We ran r2SCAN-D4//ωB97X-D3(BJ) on gaseous MnF4 (name: manganese tetrafluoride) (remark: not checked against measurements; the double hybrid and the other functionals disagree) and found that its ionisation energy (vertical) is 11.96 eV.
When gaseous HCl (name: hydrogen chloride) is calculated with CCSD(T)//ωB97X-D3(BJ), the ionisation energy (vertical) is 12.70 eV.
We ran B2GP-PLYP-D3(BJ)//ωB97X-D3(BJ) on gaseous Mo(C4H6)(CO)2 (name: (butadiene)dicarbonylmolybdenum) (remark: not checked against measurements) and found that its ionisation energy (vertical) is 7.48 eV, its vertical electron affinity (VEA) is 1.15 eV, its EA_adiab is 1.41 eV and its VDE (anion) is 1.78 eV.
When gaseous SiMeI3 (name: triiodo(methyl)silane) is calculated with PBE0-D3(BJ)//ωB97X-D3(BJ) (remark: not checked against measurements), the ionisation energy (vertical) is 8.94 eV, the first adiabatic ionization energy (cation relaxes to a rearranged structure) is 8.85 eV, the vertical electron affinity (VEA) is 0.30 eV, the EA_adiab is 1.39 eV and the VDE (anion) is 2.46 eV.
We ran B2GP-PLYP-D3(BJ)//ωB97X-D3(BJ) on gaseous SnCl3(NEtMe) (name: trichloro(ethylmethylamido)tin) (remark: not checked against measurements) and found that its ionisation energy (vertical) is 8.93 eV, its vertical electron affinity (VEA) is 0.55 eV, its EA_adiab is 1.95 eV and its VDE (anion) is 3.19 eV.
When gaseous MoH2 (name: molybdenum dihydride) is calculated with ωB97M-V//ωB97X-D3(BJ) (remark: not checked against measurements), the ionisation energy (vertical) is 8.18 eV, the first adiabatic ionization energy (cation relaxes to a rearranged structure) is 7.00 eV, the EA_adiab is 1.02 eV and the VDE (anion) is 2.00 eV.
When gaseous MoOI2 (name: diiodooxomolybdenum) is calculated with CCSD(T)//ωB97X-D3(BJ) (remark: not checked against measurements; spin-contaminated), the ionisation energy (vertical) is 8.53 eV.
When gaseous AgCl(N2) (name: chloro(dinitrogen)silver) is calculated with B2GP-PLYP-D3(BJ)//ωB97X-D3(BJ) (remark: not checked against measurements), the ionisation energy (vertical) is 9.78 eV, the IP_ad is 9.72 eV, the adiabatic electron affinity EA_ad (anion fragments into a weakly bound complex) is 1.02 eV and the vertical detachment energy of the anion (weakly bound fragments) is 1.69 eV.
We ran CCSD(T)//ωB97X-D3(BJ) on gaseous Sc(OMe) (name: methoxoscandium) (remark: not checked against measurements; spin-contaminated; not a one-electron transition, so may not be a spectrum's first strong band) and found that its ionisation energy (vertical) is 6.54 eV.
When gaseous Si(iBu)Cl3 (name: trichloro(isobutyl)silane) is calculated with ωB97M-V//ωB97X-D3(BJ) (remark: not checked against measurements), the ionisation energy (vertical) is 10.83 eV, the IP_ad is 9.92 eV and the VDE (anion) is 2.44 eV.
When gaseous FSO3H (name: fluorosulfonic acid) is calculated with r2SCAN-D4//ωB97X-D3(BJ) (remark: this method's mean absolute error is over its lab check's limit), the ionisation energy (vertical) is 12.45 eV.
We ran r2SCAN-D4//ωB97X-D3(BJ) on gaseous Zr(OH)3 (name: trihydroxozirconium) (remark: not checked against measurements) and found that its ionisation energy (vertical) is 6.54 eV, its IP_ad is 6.33 eV, its vertical electron affinity (VEA) is 0.01 eV, its EA_adiab is 0.18 eV and its VDE (anion) is 0.61 eV.
When gaseous YCp3 (name: tris(cyclopentadienyl)yttrium) is calculated with ωB97M-V//ωB97X-D3(BJ) (remark: not checked against measurements), the ionisation energy (vertical) is 7.30 eV, the IP_ad is 7.17 eV and the vertical electron affinity (VEA) is 0.05 eV.
We ran ωB97M-V//ωB97X-D3(BJ) on gaseous IrH(CO)3 (name: tricarbonylhydridoiridium) (remark: not checked against measurements) and found that its ionisation energy (vertical) is 8.52 eV, its IP_ad is 8.34 eV, its vertical electron affinity (VEA) is 1.14 eV, its EA_adiab is 1.31 eV and its VDE (anion) is 1.42 eV.
We ran ωB97M-V//ωB97X-D3(BJ) on gaseous CuCp(NMe3) (name: (cyclopentadienyl)(trimethylamine)copper) (remark: not checked against measurements; the double hybrid and the other functionals disagree) and found that its ionisation energy (vertical) is 6.74 eV.
We ran ωB97M-V//ωB97X-D3(BJ) on gaseous VMe4 (name: tetramethylvanadium) (remark: not checked against measurements) and found that its ionisation energy (vertical) is 7.43 eV, its IP_ad is 7.19 eV, its vertical electron affinity (VEA) is 1.20 eV, its EA_adiab is 1.68 eV and its VDE (anion) is 2.03 eV.
We ran B2GP-PLYP-D3(BJ)//ωB97X-D3(BJ) on gaseous V(NMe2)4 (name: tetrakis(dimethylamido)vanadium) (remark: not checked against measurements) and found that its ionisation energy (vertical) is 5.83 eV, its IP_ad is 5.06 eV and its EA_adiab is 0.17 eV.
When gaseous C2F3Br (name: bromotrifluoroethylene) is calculated with ωB97M-V//ωB97X-D3(BJ), the ionisation energy (vertical) is 9.80 eV and the IP_ad is 9.40 eV.
When gaseous GeEt2Cl2 (name: dichlorodiethylgermane) is calculated with ωB97M-V//ωB97X-D3(BJ) (remark: not checked against measurements), the ionisation energy (vertical) is 10.15 eV, the IP_ad is 9.44 eV, the EA_adiab is 0.67 eV and the VDE (anion) is 2.66 eV.
When gaseous Zr(OEt)3 (name: triethoxozirconium) is calculated with ωB97M-V//ωB97X-D3(BJ) (remark: not checked against measurements), the ionisation energy (vertical) is 5.96 eV, the IP_ad is 5.74 eV, the vertical electron affinity (VEA) is 0.18 eV, the EA_adiab is 0.26 eV and the VDE (anion) is 0.27 eV.
We ran ωB97M-V//ωB97X-D3(BJ) on gaseous SiMe3(acac) (name: (acetylacetonato)trimethylsilane) (remark: not checked against measurements) and found that its ionisation energy (vertical) is 8.72 eV, its adiabatic ionisation potential (AIP) for forming the cation as weakly bound fragments is 7.19 eV, its EA_adiab is 0.27 eV and its VDE (anion) is 0.91 eV.
When gaseous GeMeF3 (name: trifluoro(methyl)germane) is calculated with ωB97M-V//ωB97X-D3(BJ) (remark: not checked against measurements), the ionisation energy (vertical) is 13.09 eV, the IP_ad is 11.94 eV, the EA_adiab is 0.45 eV and the VDE (anion) is 2.71 eV.
When gaseous SeH(NCO) (name: hydrido(isocyanato)selenium) is calculated with r2SCAN-D4//ωB97X-D3(BJ) (remark: not checked against measurements), the ionisation energy (vertical) is 9.10 eV, the IP_ad is 8.99 eV, the EA_adiab is 1.68 eV and the VDE (anion) is 3.20 eV.
We ran PBE0-D3(BJ)//ωB97X-D3(BJ) on gaseous GaMe2(StBu) (name: (tert-butanethiolato)dimethylgallium) (remark: not checked against measurements) and found that its ionisation energy (vertical) is 8.49 eV, its IP_ad is 7.95 eV, its EA_adiab is 0.20 eV and its VDE (anion) is 1.24 eV.
We ran ωB97M-V//ωB97X-D3(BJ) on gaseous HI (name: hydrogen iodide) and found that its ionisation energy (vertical) is 10.21 eV.
When gaseous Ir(acac)(cod) (name: (acetylacetonato)(1,5-cyclooctadiene)iridium) is calculated with B2GP-PLYP-D3(BJ)//ωB97X-D3(BJ) (remark: not checked against measurements), the ionisation energy (vertical) is 7.15 eV, the IP_ad is 7.02 eV, the EA_adiab is 0.18 eV and the VDE (anion) is 0.32 eV.
When gaseous TiCpBr3 (name: tribromo(cyclopentadienyl)titanium) is calculated with B2GP-PLYP-D3(BJ)//ωB97X-D3(BJ) (remark: not checked against measurements), the ionisation energy (vertical) is 9.20 eV, the IP_ad is 9.24 eV, the vertical electron affinity (VEA) is 1.54 eV, the EA_adiab is 1.99 eV and the VDE (anion) is 2.21 eV.
When gaseous YHEt2 (name: diethylhydridoyttrium) is calculated with CCSD(T)//ωB97X-D3(BJ) (remark: not checked against measurements), the ionisation energy (vertical) is 8.17 eV, the first adiabatic ionization energy (cation relaxes to a rearranged structure) is 7.33 eV, the electron affinity (adiabatic, anion rearranged) is 0.61 eV and the VDE (rearranged anion) is 0.94 eV.
We ran B2GP-PLYP-D3(BJ)//ωB97X-D3(BJ) on gaseous ReBr5 (name: rhenium pentabromide) (remark: not checked against measurements; spin-contaminated) and found that its ionisation energy (vertical) is 8.71 eV.
When gaseous GaMe2(iPr) (name: isopropyldimethylgallium) is calculated with ωB97M-V//ωB97X-D3(BJ), the ionisation energy (vertical) is 8.72 eV.
When gaseous SO2Cl2 (name: sulfuryl chloride) is calculated with B2GP-PLYP-D3(BJ)//ωB97X-D3(BJ) (remark: not checked against measurements), the ionisation energy (vertical) is 12.48 eV, the IP_ad is 11.90 eV, the vertical electron affinity (VEA) is 0.86 eV and the VDE (anion) is 4.31 eV.
When gaseous PtOF (name: fluorooxoplatinum) is calculated with CCSD(T)//ωB97X-D3(BJ) (remark: not checked against measurements; a ground state's spin is unsure), the ionisation energy (vertical) is 11.00 eV, the vertical electron affinity (VEA) is 3.67 eV and the EA_adiab is 3.70 eV.